Simulation summary

r2SCAN+rVV10 predicts that adsorption of NH2 on Ta-terminated θ-TaN(0001) (bare) (intact molecule, surface coverage 1.12 nm^-2) (remark: the program warned about an electronic state; the surface is metastable, as it has a lower form; at best metastable, as a reacted form is lower in r2SCAN+rVV10) has a shortest N-Ta bond length between adsorbate and surface of 2.16 Å and a maximum adsorption-induced N–H bond length change of 0.008 Å.
RPBE on rescaled rev-vdW-DF2 geometries predicts that Pd(100) with one top-layer Pd atom replaced by Cu (remark: the same calculation in rev-vdW-DF2 missed its lab check on pure metals) has a substitution energy E_sub (Cu on the Pd site, elemental solid reference states) of -0.15 eV and a segregation energy ΔE_seg referenced to a like site 3.9 Å beneath the surface (negative values favour this site) of 0.13 eV.